Hf-Mn compound HfMn [Pm3̄m]
functional: GGA-PBEsol
net magnetic moment: 0.36 μB per atom